Within r2SCAN, the Th-Pd-Cu compound ThPd5Cu2 in I4/mmm is found to have an electrons per atom (filled shells, Cu 3d) of 9.8 and a band centre from the Fermi level (filled shells, Cu 3d) of -2.50 eV.

Within r2SCAN, the Mn-Au-Ga compound Mn2Au6Ga in P42/mnm is found to have an electrons per atom (filled shells, Mn 3d) of 5.5, a band centre from the Fermi level (filled shells, Mn 3d) of -3.55 eV, an electrons per atom (filled shells, Au 5d) of 9.7, a band centre from the Fermi level (filled shells, Au 5d) of -4.95 eV, an electrons per atom (filled shells, Ga 4s) of 1.4 and a band centre from the Fermi level (filled shells, Ga 4s) of -7.21 eV.

the La-Co-Rh-Cu compound La8CoRh2Cu in P2/m was studied in r2SCAN, where its electrons per atom (filled shells, La 5d) equals 2.2, its band centre from the Fermi level (filled shells, La 5d) equals -1.59 eV, its electrons per atom (filled shells, La 4f) equals 0.2, its band centre from the Fermi level (filled shells, La 4f) equals -1.78 eV, its electrons per atom (filled shells, Co 3d) equals 7.9 and its band centre from the Fermi level (filled shells, Co 3d) equals -1.76 eV.

Within r2SCAN, the Y-Fe-In compound Y4FeIn in C2/c is found to have an electrons per atom (filled shells, Y 4d) of 2.1, a band centre from the Fermi level (filled shells, Y 4d) of -1.34 eV, an electrons per atom (filled shells, Fe 3d) of 6.7, a band centre from the Fermi level (filled shells, Fe 3d) of -2.37 eV, an electrons per atom (filled shells, In 5s) of 1.2 and a band centre from the Fermi level (filled shells, In 5s) of -5.64 eV.

Within r2SCAN+U, TiV3(PO4)6 in R3 is found to have an electrons per atom (filled shells, Ti 3d) of 1.8, a band centre from the valence band top (filled shells, Ti 3d) of -4.90 eV, an electrons per atom (filled shells, V 3d) of 2.8, a band centre from the valence band top (filled shells, V 3d) of -4.90 eV, an electrons per atom (filled shells, P 3p) of 1.0 and a band centre from the valence band top (filled shells, P 3p) of -6.21 eV.

magnesium indium sulfide (MgIn2S4) in I-42m was studied in r2SCAN+rVV10, where its electrons per atom (filled shells, In 5s) equals 0.9, its band centre from the valence band top (filled shells, In 5s) equals -5.88 eV, its electrons per atom (filled shells, In 5p) equals 1.5, its electrons per atom (filled shells, S 3p) equals 4.8 and its band centre from the valence band top (filled shells, S 3p) equals -1.76 eV.

Within r2SCAN, double perovskite strontium magnesium molybdate in P21/c is found to have an electrons per atom (filled shells, Mo 4d) of 3.3, a band centre from the valence band top (filled shells, Mo 4d) of -4.20 eV, an electrons per atom (filled shells, O 2p) of 5.1 and a band centre from the valence band top (filled shells, O 2p) of -2.00 eV.

strontium silver gallium germanide (Sr2Ag4Ga3Ge) in P-4m2 was studied in r2SCAN, where its electrons per atom (filled shells, Ge 4s) equals 1.6, its band centre from the Fermi level (filled shells, Ge 4s) equals -8.27 eV, its electrons per atom (filled shells, Ge 4p) equals 3.2 and its band centre from the Fermi level (filled shells, Ge 4p) equals -2.63 eV.

LaCuSnTeSe2 in Cmcm was studied in r2SCAN+rVV10, where its electrons per atom (filled shells, Se 4p) equals 4.6 and its band centre from the valence band top (filled shells, Se 4p) equals -2.69 eV.

Within r2SCAN+U, RbMoO(PO4)Cl in P4/nmm is found to have an electrons per atom (filled shells, Rb 4p) of 6.0, a band centre from the valence band top (filled shells, Rb 4p) of -9.13 eV, an electrons per atom (filled shells, Mo 4d) of 3.5, a band centre from the valence band top (filled shells, Mo 4d) of -4.59 eV, an electrons per atom (filled shells, P 3p) of 1.0 and a band centre from the valence band top (filled shells, P 3p) of -6.23 eV.

zirconium telluride (Zr2Te) in C2/m was studied in r2SCAN+rVV10, where its electrons per atom (filled shells, Zr 4d) equals 3.1, its band centre from the Fermi level (filled shells, Zr 4d) equals -1.59 eV, its electrons per atom (filled shells, Te 5s) equals 1.7, its band centre from the Fermi level (filled shells, Te 5s) equals -12.21 eV, its electrons per atom (filled shells, Te 5p) equals 4.3 and its band centre from the Fermi level (filled shells, Te 5p) equals -3.95 eV.

the Pd-Cu-Zn compound PdCu3Zn6 in P21/m was studied in r2SCAN, where its electrons per atom (filled shells, Pd 4d) equals 9.6, its band centre from the Fermi level (filled shells, Pd 4d) equals -3.43 eV, its electrons per atom (filled shells, Cu 3d) equals 9.8, its band centre from the Fermi level (filled shells, Cu 3d) equals -3.46 eV, its electrons per atom (filled shells, Zn 3d) equals 10 and its band centre from the Fermi level (filled shells, Zn 3d) equals -7.80 eV.

Within r2SCAN, the Ba-Ag-Au compound Ba3Ag2Au3 in Cmcm is found to have an electrons per atom (filled shells, Ba 5p) of 6.0, a band centre from the Fermi level (filled shells, Ba 5p) of -14.18 eV, an electrons per atom (filled shells, Ag 4d) of 9.9, a band centre from the Fermi level (filled shells, Ag 4d) of -4.98 eV, an electrons per atom (filled shells, Au 5d) of 9.8 and a band centre from the Fermi level (filled shells, Au 5d) of -4.43 eV.

the Ca-Cu-Al compound Ca3Cu4Al4 in I-43m was studied in r2SCAN, where its electrons per atom (filled shells, Cu 3d) equals 9.8, its band centre from the Fermi level (filled shells, Cu 3d) equals -3.50 eV, its electrons per atom (filled shells, Al 3p) equals 2.9 and its band centre from the Fermi level (filled shells, Al 3p) equals -2.81 eV.

Within r2SCAN, the Ni-Rh-Pt compound Ni2Rh3Pt8 in P-1 is found to have an electrons per atom (filled shells, Ni 3d) of 8.7, a band centre from the Fermi level (filled shells, Ni 3d) of -2.24 eV, an electrons per atom (filled shells, Rh 4d) of 8.2, a band centre from the Fermi level (filled shells, Rh 4d) of -2.76 eV, an electrons per atom (filled shells, Pt 5d) of 8.9 and a band centre from the Fermi level (filled shells, Pt 5d) of -3.64 eV.

RaSn2O2(OH)2 in P21/m was studied in r2SCAN+rVV10, where its electrons per atom (filled shells, Sn 5s) equals 1.4, its band centre from the valence band top (filled shells, Sn 5s) equals -4.50 eV, its electrons per atom (filled shells, Sn 5p) equals 1.4, its band centre from the valence band top (filled shells, Sn 5p) equals -2.86 eV, its electrons per atom (filled shells, O 2p) equals 5.1 and its band centre from the valence band top (filled shells, O 2p) equals -3.54 eV.

Within r2SCAN, the Zr-Ru-Rh compound Zr5RuRh4 in P4/mmm is found to have an electrons per atom (filled shells, Zr 4d) of 2.9, a band centre from the Fermi level (filled shells, Zr 4d) of -3.07 eV, an electrons per atom (filled shells, Ru 4d) of 7.4, a band centre from the Fermi level (filled shells, Ru 4d) of -2.93 eV, an electrons per atom (filled shells, Rh 4d) of 8.3 and a band centre from the Fermi level (filled shells, Rh 4d) of -3.27 eV.

the Mg-Hf-Ir compound Mg3HfIr4 in P4/mmm was studied in r2SCAN, where its electrons per atom (filled shells, Hf 5d) equals 3.1, its band centre from the Fermi level (filled shells, Hf 5d) equals -3.08 eV, its electrons per atom (filled shells, Ir 5d) equals 8.4 and its band centre from the Fermi level (filled shells, Ir 5d) equals -2.34 eV.

Within r2SCAN, cerium iridium silicide (CeIrSi2) in Cmcm is found to have an electrons per atom (filled shells, Si 3p) of 2.7 and a band centre from the Fermi level (filled shells, Si 3p) of -3.53 eV.

Within r2SCAN, TlRu(SO4)2 in R-3 is found to have an electrons per atom (filled shells, S 3p) of 1.2, a band centre from the valence band top (filled shells, S 3p) of -8.10 eV, an electrons per atom (filled shells, O 2p) of 4.8 and a band centre from the valence band top (filled shells, O 2p) of -4.91 eV.

La4Ag3O4S4 in I-42m was studied in r2SCAN, where its electrons per atom (filled shells, O 2p) equals 4.7, its band centre from the Fermi level (filled shells, O 2p) equals -2.41 eV, its electrons per atom (filled shells, S 3p) equals 4.8 and its band centre from the Fermi level (filled shells, S 3p) equals -2.00 eV.

cesium potassium thallium antimonide (CsKTlSb) in Amm2 was studied in r2SCAN+rVV10, where its electrons per atom (filled shells, Tl 6p) equals 1.9, its electrons per atom (filled shells, Sb 5s) equals 1.7, its band centre from the valence band top (filled shells, Sb 5s) equals -7.99 eV, its electrons per atom (filled shells, Sb 5p) equals 4.0 and its band centre from the valence band top (filled shells, Sb 5p) equals -1.01 eV.

sodium silver scandium iodide (Na2AgScI6) in R3 was studied in r2SCAN+rVV10, where its electrons per atom (filled shells, Ag 4d) equals 9.9, its band centre from the valence band top (filled shells, Ag 4d) equals -2.49 eV, its electrons per atom (filled shells, Sc 3d) equals 1.6, its electrons per atom (filled shells, I 5p) equals 5.5 and its band centre from the valence band top (filled shells, I 5p) equals -1.48 eV.

barium zirconium tantalum sulfide (Ba2ZrTaS6) in P21/c was studied in r2SCAN, where its electrons per atom (filled shells, Ba 5p) equals 6.0, its band centre from the Fermi level (filled shells, Ba 5p) equals -13.65 eV, its electrons per atom (filled shells, Zr 4d) equals 2.8, its electrons per atom (filled shells, Ta 5d) equals 3.7, its electrons per atom (filled shells, S 3p) equals 4.9 and its band centre from the Fermi level (filled shells, S 3p) equals -3.70 eV.

lithium aluminum technetium oxide (Li4AlTcO6) in C2 was studied in r2SCAN, where its electrons per atom (filled shells, Al 3p) equals 0.6, its band centre from the Fermi level (filled shells, Al 3p) equals -5.48 eV, its electrons per atom (filled shells, Tc 4d) equals 4.6, its band centre from the Fermi level (filled shells, Tc 4d) equals -4.64 eV, its electrons per atom (filled shells, O 2p) equals 5.1 and its band centre from the Fermi level (filled shells, O 2p) equals -3.90 eV.

Na3Al(BO3)2 in P-3m1 was studied in r2SCAN, where its electrons per atom (filled shells, Al 3p) equals 0.8, its band centre from the valence band top (filled shells, Al 3p) equals -5.63 eV, its electrons per atom (filled shells, B 2p) equals 1.1, its band centre from the valence band top (filled shells, B 2p) equals -5.17 eV, its electrons per atom (filled shells, O 2p) equals 5.1 and its band centre from the valence band top (filled shells, O 2p) equals -3.36 eV.

ordered Sr0.5Ca0.5Al in Amm2 was studied in r2SCAN, where its electrons per atom (filled shells, Al 3p) equals 2.9 and its band centre from the Fermi level (filled shells, Al 3p) equals -1.44 eV.

Y2ScPtAu2In3 in Amm2 was studied in r2SCAN, where its electrons per atom (filled shells, Au 5d) equals 9.5, its band centre from the Fermi level (filled shells, Au 5d) equals -5.16 eV, its electrons per atom (filled shells, In 5s) equals 1.2, its band centre from the Fermi level (filled shells, In 5s) equals -5.99 eV, its electrons per atom (filled shells, In 5p) equals 2.4 and its band centre from the Fermi level (filled shells, In 5p) equals -2.73 eV.

C4H6N7NaO2 in P21/c was studied in r2SCAN+rVV10, where its electrons per atom (filled shells, C 2p) equals 2.4, its band centre from the valence band top (filled shells, C 2p) equals -5.66 eV, its electrons per atom (filled shells, O 2p) equals 4.9, its band centre from the valence band top (filled shells, O 2p) equals -3.43 eV, its electrons per atom (filled shells, N 2p) equals 3.3 and its band centre from the valence band top (filled shells, N 2p) equals -3.84 eV.

the La-Zn-Al compound La2ZnAl3 in Fmmm was studied in r2SCAN, where its electrons per atom (filled shells, Al 3p) equals 2.4 and its band centre from the Fermi level (filled shells, Al 3p) equals -2.01 eV.

Within r2SCAN, Na2LuMoO4(PO4) in Ibca is found to have an electrons per atom (filled shells, Lu 5d) of 1.2, a band centre from the valence band top (filled shells, Lu 5d) of -3.01 eV, an electrons per atom (filled shells, Lu 4f) of 14, a band centre from the valence band top (filled shells, Lu 4f) of -1.30 eV, an electrons per atom (filled shells, Mo 4d) of 3.4 and a band centre from the valence band top (filled shells, Mo 4d) of -3.33 eV.

Within r2SCAN, Ba9Ta2(N3)N9 in P-1 is found to have an electrons per atom (filled shells, Ba 5p) of 5.9, a band centre from the valence band top (filled shells, Ba 5p) of -12.47 eV, an electrons per atom (filled shells, Ta 5d) of 3.2, a band centre from the valence band top (filled shells, Ta 5d) of -2.41 eV, an electrons per atom (filled shells, N 2p) of 4.2 and a band centre from the valence band top (filled shells, N 2p) of -1.90 eV.